Calculated properties

At the DFT (r2SCAN) level, the (201) surface of CaSc2O4 in Cmce shows a specific surface energy of 0.98 J/m^2.

At the DFT (r2SCAN) level, the (001) surface of Sr5Ta2O10 in Cmc21 (remark: may be polar) shows a specific surface energy of 1.45 J/m^2.

At the DFT (r2SCAN) level, the (311) face of double perovskite strontium aluminum tantalate in Fm-3m shows a specific surface energy of 1.47 J/m^2.

At the r²SCAN+rVV10 level, the (10-11) surface of LaZnGeH in P3m1 (remark: may be polar) shows a specific surface energy of 1.42 J/m^2.

According to DFT (r2SCAN), the (11-22) surface of CaAs2O6 in P-31m has a specific surface energy of 0.95 J/m^2.

At the DFT (r2SCAN) level, the (211) face of cubic Sc5La3O12 in Ia-3d shows a specific surface energy of 1.46 J/m^2.

At the r²SCAN+rVV10 level, the (211) face of cubic ZnCa3Te4 in P-43m shows a specific surface energy of 0.48 J/m^2.

At the r²SCAN+rVV10 level, the (310) surface of MgNiIn4 in I4/mcm (no spin) shows a specific surface energy of 0.84 J/m^2.

At the r²SCAN+rVV10 level, the (100) face of monoclinic Bi3PrSe6 in P21/m shows a specific surface energy of 0.42 J/m^2.

According to DFT (r2SCAN), the (111) face of tetragonal Al6MoTi in P4/mmm has a specific surface energy of 1.73 J/m^2.

According to DFT (r2SCAN), the (101) surface of CdGaAlSe4 in I-4 (remark: may be polar) has a specific surface energy of 0.46 J/m^2.

At the DFT (r2SCAN) level, the (100) face of cubic Al5MgO8 in F-43m (remark: perhaps lowered by a distortion) shows a specific surface energy of 0.26 J/m^2.

At the r²SCAN+rVV10 level, the (0001) face of rhombohedral ZnBa3O4 in R-3c (remark: may be polar) shows a specific surface energy of 0.89 J/m^2.

According to DFT (r2SCAN), the (111) face of A15 Mo3Ge has a specific surface energy of 2.76 J/m^2.

At the DFT (r2SCAN) level, the (101) surface of NdCrB4 in Pbam shows a specific surface energy of 2.53 J/m^2.

According to r²SCAN+U, the (10-1) face of monoclinic MnBa2O3 in C2/c has a specific surface energy of 0.62 J/m^2.